Calculated properties

interstitial oxygen impurity at the Σ17 asymmetric grain boundary (1 -5 5)/(-7 -1 1) in body-centred cubic molybdenum, misorientation angle 61.9°, site 13 of 60, sorted from most to least stable with an ML potential, 0.71 solute atoms nm⁻²
functional: r2SCAN meta-GGA
shortest O-Mo distance: 2.01 Å
Bader charge of the O solute: -1.22 e
Voronoi volume of the O solute: 12.4 Å³